At the r2SCAN ΔSCF level, C on O's site next to Ta on Hf's site in HfZrO4 (Pc) (polar orthorhombic phase, Hf and Zr in alternate (001) planes, charge +3, on the O site with 2 Hf at 2.04 to 2.13 Å and 1 Zr at 2.17 Å, atom: Ta with 6 O at 1.96 to 2.20 Å and 1 C at 2.04 Å, part of the defect) (remark: such values missed their lab check, which had only other elements; the frozen core may make Ta's shifts 10 to 20% too large) shows a Ta 4f core-level shift with respect to Ta_Hf in the +1 charge state of -0.65 eV, an initial-state term of ΔEB(Ta 4f) (reference: Ta on the Hf site, defect charge +1) of -0.61 eV and a final-state contribution to the Ta 4f core-level shift relative to Ta on the Hf site in charge state +1 of -0.04 eV.
According to HSE06 ΔSCF on r2SCAN geometries, a Si-for-Hf substitution next to a Ta-for-Hf substitution in monoclinic HfO2 (charge -1, atom: Ta with 7 O at 1.98 to 2.25 Å, part of the defect) (remark: such values missed their lab check, which had only other elements; the frozen core may make Ta's shifts 10 to 20% too large) has a Ta 4f core-level shift with respect to Ta_Hf in the +1 charge state of -1.61 eV.